DFT results

N substituting for O (site 2 of 3) in Pb3Hf2SnO9 (P3m1) (1 in 18) was studied in HSE (remark: doubtful: the run may have ended in a false, metastable or unconverged electronic or spin state), where its calculated maximum gap around the Fermi energy equals 1.675 eV, its calculated energy separation between the highest filled and lowest empty states equals 0.000 eV and its highest spin magnetic moment among all atomic sites equals 0.594 Bohr magnetons.